First-principles data

A platinum substitutional on zinc (Pt_Zn) in ZnO (zinc oxide) (charge +2, spin 1, about C3v symmetry, nucleus: Zn with 4 O at 1.94 to 2.02 Å, 3.36 Å from the atom with the most spin, mean of 6 alike) was studied in PBEsol on HSE06 geometries (remark: the ground state is unsure), where its ⁶⁷Zn quadrupolar coupling constant CQ equals 17.2 MHz and its local spin population from Voronoi analysis equals 0.017 electrons.